Simulation summary

## Sr$_2$HfTe$_4$ [Pbam]
HSE06 results
average volume per atom: 35.0 Å^3/atom

## Pb$_7$S$_2$Se$_2$Te$_3$ [P$\bar{1}$]
r2SCAN results
average volume per atom: 30.9 Å^3/atom

## Hf$_3$Au$_2$CuAl$_3$ [P$\bar{6}$2m]
PET-MAD-S 1.6 (machine-learned potential) results
average volume per atom: 17.3 Å^3/atom

## Pt5Ag3 [Amm2]
PBEsol results
average volume per atom: 15.5 Å^3/atom

## La$_4$RhPd [P4/mcc]
r2SCAN results
average volume per atom: 28.8 Å^3/atom

## Bi$_3$Te$_4$ [R$\bar{3}$m]
r2SCAN+D3(BJ) results
average volume per atom: 34.5 Å^3/atom

## RhPt$_2$Pd$_8$ [C2/m]
r2SCAN results
average volume per atom: 14.9 Å^3/atom

## Cu$_4$Cd$_2$SiGeSe$_4$Te$_4$ [P1]
PBEsol results
average volume per atom: 24.9 Å^3/atom

## IrCo$_4$Pt [P$\bar{3}$m1]
r2SCAN results
average volume per atom: 12.4 Å^3/atom

## Sc4TiMnNi6 [#164]
r2SCAN results
average volume per atom: 14.5 Å^3/atom

## Ta2NbHfO8 [#47]
r2SCAN results
average volume per atom: 12.0 Å^3/atom

## V$_6$IrAu [Pm$\bar{3}$]
PBEsol results
average volume per atom: 13.5 Å^3/atom

## MgHg$_2$ZnSe$_4$ [I$\bar{4}$2m]
HSE12s results
average volume per atom: 26.8 Å^3/atom

## BaSr$_3$Sb$_2$O [I4mm]
SevenNet-l3i5 (machine-learned potential) results
average volume per atom: 32.5 Å^3/atom

## Ta$_2$MoGe$_2$Si$_4$ [C2]
PBEsol results
average volume per atom: 14.5 Å^3/atom

## Ti2Pd2Sn [R-3m]
PET-OMat-S (machine-learned potential) results
average volume per atom: 16.9 Å^3/atom